Computed values

r2SCAN+rVV10 predicts that the reaction N-H* + B2H6 → N-B2H5* + H2 on a-Si₃N₄ with 4.3 NH₂/nm² and 4.3 NH/nm² (1.16 nm² supercell) (remark: its edge-sharing tetrahedra may be unusually reactive; one patch of a glass that a learned potential made; other bonds change too; the slab has a lower form) has a length of the new B-N bond in the product of 1.42 Å.